Calculations on hexagonal SnGaTi$_{4}$ in #187 ((11$\bar{2}$0)-plane biaxial strain: -4.5%) with PET-OMAD-S (machine-learned potential) yield a V/N of 15.8 Å³/atom.